crystal	system	method	remark	result
cleavage of the Ge–Si bond by aqueous HF2⁻ in the GeH(OH)2-SiH3 cluster model of SiGe	3 further explicit waters, etchant at 1 mol/L, direct path with no adduct	LC-ωPBE-D3(BJ)/SMD//B3LYP-D4	this method missed its lab check; the change with temperature is unreliable; ωB97M-V's barriers for Ge and SiGe are far above those from measured etch rates	log10(k_Eyring/s⁻¹) per bond at 80 °C with 1 mol/L etchant -12.7
the aqueous cleavage of the Si-Si bond of SiH2(OH)-Si(SiH3)2GeH3 (a cluster model of SiGe) by water	3 further explicit waters, in pure water, direct path with no adduct	PBE0-D3(BJ)/SMD//B3LYP-D4	this method missed its lab check; the change with temperature is unreliable	per-bond log10 TST rate (rate in s⁻¹) in water alone at T = 80 °C 0.8; per-bond log10 TST rate (rate in s⁻¹) in water alone at T = 160 °C 1.4